Task: estimate the DFT (r2SCAN) result for NaCuPt₂O₆ (#65).
Answer: density 8.48 g/cm³, energy above competing phases -14 meV/atom, cohesive energy 4.19 eV/atom and states at Fermi level 0.33 per eV per atom

Task: estimate the r2SCAN+U result for RbMnCl4 (P2/c).
Answer: density 2.62 g/cm³ and energy above competing phases 66 meV/atom